DFT results

Within r2SCAN+U, the (101) surface of Rb2KNiF6 (I4/mmm) (ending in half a plane of K over Rb) is found to have a local magnetic moment of the topmost Ni atoms of 0.92 μ_B.

Within DFT-r2SCAN, Ba₃Ir(CN)₃ (P6₃/m) is found to have a cell volume per atom of 21.5 Å³ per atom.

Within DFT-r2SCAN, the (101) surface of MgPd5Te (P4/mmm) (ending in Pd over Pd and MgTe) is found to have a work function φ of 4.51 eV.

Within DFT-r2SCAN, the (100) surface plane of Ti₂NiP₅ (Pnma) (P termination above P and TiNi) is found to have a γ_surf of 1.36 J/m2.

Within DFT-r2SCAN, the (001) surface plane of HfTi₂Ni₄Sb₄ (I4̄2m) (HfSb₂ termination above 2 Ni) is found to have a work function φ of 4.26 eV.

A Sn dopant on a Bi site in Bi₂Ge₃O₉ (P6₃/m) (growth conditions giving the lowest defect formation energy) was studied in r2SCAN with HSE06 band edges, where its defect formation energy of the +1 charge state for EF at the valence band edge equals -0.14 eV, its defect formation energy of the 0 charge state for EF at the valence band edge equals 1.75 eV and its defect formation energy of the -1 charge state for EF at the valence band edge equals 3.99 eV.

Within DFT-r2SCAN, the (101̄0) surface plane of aluminum orthoarsenate (P3₁21) (a half layer of AlAs termination above 2 O, from the bulk band edges) is found to have an E_vac − E_VBM of 8.48 eV.

Within DFT-HSE06, substitutional Al next to substitutional Zn in elemental silicon is found to have a binding energy Eb for (Al_{Si}–Zn_{Si})⁰ from Al_{Si}⁻ + Zn_{Si}⁺ (energy cost of separating the pair) of 1.13 eV and a binding energy Eb for (Al_{Si}–Zn_{Si})⁻ from Al_{Si}⁻ + Zn_{Si}⁰ (energy cost of separating the pair) of 0.92 eV.

A Co dopant on an Al site in Al₂CS (I4̄2d) (growth conditions giving the lowest defect formation energy) was studied in r2SCAN with HSE06 band edges, where its defect formation energy of the +3 charge state for EF at the valence band edge equals 2.40 eV, its defect formation energy of the +2 charge state for EF at the valence band edge equals 2.08 eV, its defect formation energy of the +1 charge state for EF at the valence band edge equals 2.31 eV, its defect formation energy of the 0 charge state for EF at the valence band edge equals 3.08 eV, its defect formation energy of the -1 charge state for EF at the valence band edge equals 4.83 eV and its defect formation energy of the -2 charge state for EF at the valence band edge equals 8.12 eV.

Within DD-RSH-CAM, O vacancy in M-YTaO4 (C2/c) (site 8f at 0.24 0.47 0.21) is found to have a (2−/−) level relative to the valence band maximum of 6.63 eV and a (2−/−) level's depth below the conduction band minimum of 0.35 eV.

Within DFT-r2SCAN, the (101̄2) surface plane of ScAuGe (P6₃mc) (Ge termination above Au and 2 Sc) is found to have a work function φ of 4.31 eV.

The (100) surface plane of PbSnTe₂ (P4/mmm) (a half layer of SnTe termination above PbTe, from the bulk band edges) was studied in r2SCAN+rVV10, where its E_vac − E_VBM equals 4.15 eV.

Within r2SCAN with HSE06 band edges, a Sb dopant on a Sn site in barium copper tin sulfide (P3₁21) is found to have a luminescence band width at 300 K for capture of a hole by the defect with charge 0 of 0.27 eV.

A missing O atom in Ca₂MgO₃ (P3̄m1) (2d (1/3, 2/3, z) with z = 0.85) was studied in r2SCAN with HSE06 band edges (remark: further charges may be stable), where its zero-phonon line (ZPL) for electron capture at q = +2 equals 3.21 eV, its reorganization energy for electron capture by the q = +2 defect equals 0.95 eV, its average vibrational quantum for electron capture by a centre of charge +2 equals 57 meV, its lower bound to the Huang-Rhys S factor for electron capture at a centre in charge state +2 equals 16.6, its classical barrier for nonradiative electron capture in the +2 charge state equals 1.34 eV and its luminescence peak if a centre of charge +2 captures an electron radiatively equals 2.26 eV.

Within DFT-HSE06, a W dopant on a Hf site next to a missing Hf atom in monoclinic hafnium(IV) oxide (remark: W_Hf–v_Hf(-4) may not be converged; W_Hf–v_Hf can rearrange into a lower defect) is found to have a (4−/3−) level relative to the valence band maximum of 4.64 eV and a (4−/3−) level's depth below the conduction band minimum of 1.05 eV.

Within DFT-r2SCAN, a neutral missing Bi atom in triclinic bismuth orthotantalate (2i, frac. coords. 0.27 0.12 0.88, μ_Bi at the Bi-rich limit) is found to have an unrelaxed defect formation energy of 8.73 eV and a change in total magnetic moment of 1 μ_B.

The (100) surface of La3BiAsO (P21/m) (ending in La over As) was studied in r2SCAN+rVV10, where its γ_surf equals 1.08 J/m2.

Within DFT-r2SCAN, the (01-12) surface of NiFe(PO4)2 (R3) (ending in 2 Ni over O and, on the other side, ending in 2 O over O) is found to have a mean surface energy γ of 0.57 J/m2 and a directionally averaged mean tensile surface stress f of -0.1 N/m.

The (111) surface plane of Cr₃Ga (Pm3̄n) (a half layer of Cr termination above Ga) was studied in DFT-r2SCAN, where its work function φ equals 4.00 eV.

Within DFT-r2SCAN, a neutral Ba vacancy in Ba3Si6O9N4 (P3) (site 1c at 2/3 1/3 0.19, Ba-rich) is found to have a formation energy of 10.05 eV.

Within DFT-r2SCAN, the (001) surface plane of VMo₂O₆ (P4₂/mnm) (Mo termination above 2 O) is found to have a work function φ of 4.78 eV.

K interstitial migration in cuprite red copper oxide (Pn3̄m) (q = +1) was studied in DFT-r2SCAN, where its three-dimensional migration energy equals 0.28 eV.

A native S interstitial in WMoS₄ (P6̄m2) (growth conditions giving the lowest defect formation energy) was studied in r2SCAN+rVV10 with HSE06 band edges (remark: further charges may be stable), where its formation energy ΔEf with the Fermi level at the center of the bandgap equals 3.31 eV.

Interstitial N in InAlN2 (Pmc21) was studied in r2SCAN with HSE06 band edges, where its zero-phonon line (ZPL) for hole capture at q = 0 equals 1.84 eV, its relaxation energy E_rel (hole capture, initial charge 0) equals 0.91 eV, its emission peak energy for radiative hole capture in charge state 0 equals 0.92 eV and its luminescence band width at 300 K for capture of a hole by the defect with charge 0 equals 0.69 eV.